Q: What does mBEEF give for K-site Ca in KLaTa2O6 (space group Fm-3m, cubic) (on 1 of 4 sublattice sites) (remark: doubtful: it includes the strain energy of another functional's geometry)?
A: The energy of substitution is -0.07 eV.

Q: What does WC give for Sn-site Cd in Ca2SnO4 (space group Pbam, orthorhombic) (on 1 of 4 sublattice sites) (remark: doubtful: it includes the strain energy of another functional's geometry)?
A: The energy of substitution is 4.68 eV.

Q: What does HSE give for Sr-site Ag in SrSnSeTe (space group Pmm2, orthorhombic) (on 1 of 8 sublattice sites) (remark: doubtful: it includes the strain energy of another functional's geometry)?
A: The energy of substitution is 4.14 eV.

Task: estimate the HSE result for B-site S (9-fold site) in Ti3B4 (space group C2/m, monoclinic) (on 1 of 20 sublattice sites).
Answer: energy of substitution 0.55 eV

Task: estimate the r²SCAN result for Ti-site vanadium in SrTiIr (space group P4/nmm, tetragonal) (on 1 of 8 sublattice sites).
Answer: energy of substitution 0.86 eV

Task: estimate the GGA-PBEsol result for Sc substituting for Nb in Nb3Ir (space group Pm-3n) (1 in 24).
Answer: energy of substitution 0.06 eV

Q: What does rMS-RPBEl give for Se-site Te in Sc4Sb3Se (space group Pmm2, orthorhombic) (on 1 of 4 sublattice sites) (remark: doubtful: it includes the strain energy of another functional's geometry)?
A: The energy of substitution is 0.50 eV.

Q: What does r²SCAN give for Ti-site Rh in cubic Laves phase TiCo2 (on 1 of 8 sublattice sites)?
A: The energy of substitution is 0.31 eV.